First-principles data

Formula  Symmetry  Functional  Remark  Average distance from the Cu site to its 6 nearest neighbors [Å]
monoclinic CuB2O4  C2/c, no. 15  hybrid DFT (HSE06)  not the ground state  2.187